Simulation summary

According to LDA, BaSn (space group P6₃/mmc, #194) (remark: doubtful: it includes the strain energy of another functional's geometry) has a formation enthalpy of -0.5 eV per atom.
According to PBEsol, TiFe₂Zn (space group P4/mmm, #123) (remark: doubtful) has a lowest zone-center optical phonon frequency (negative if imaginary) of 168.7 1/cm.
At the LDA level, Y₄Au₃Sb (space group I4/mmm, #139) (on the lattice of Ca4Au3Sb) shows a D(E) averaged from about 0.2 eV below to about 0.2 eV above EF of 0.889 states/eV per atom.
According to r²SCAN, ZnSc₂SnO₆ (space group R3, #146) has an E_onset (α = 10 μm⁻¹) of 4.774 eV, a R(589 nm) of 12.63 %, a real part of the complex refractive index at 589 nm of 2.103, a k at 589 nm of 0.000, a real part of the complex refractive index at 193 nm of 2.497 and a k at 193 nm of 1.209.
At the PBEsol level, CrPt₉Ag₂ (space group P4/mmm, #123) (spins alternating (001) planes) shows an average volume per atom of 15 Å³ per atom.
According to GFN1-xTB (tight binding), AlGa₄NP₄ (space group R3m, #160) (-4.5% biaxial strain in the (0001) plane) has an average volume per atom of 19 Å³ per atom.
At the PBEsol level, NaPrRuH₆ (space group P4/nmm, #129) shows a highest spin magnetic moment among all atomic sites of 1.904 μB and a ΔE vs. F4̄3m order of 12.38 meV per atom.
At the HSE06 level, Co₃Au₃Sn₂ (space group Pm, #6) (+1% uniaxial strain along [010]) shows a calculated Eg of 0.0 eV.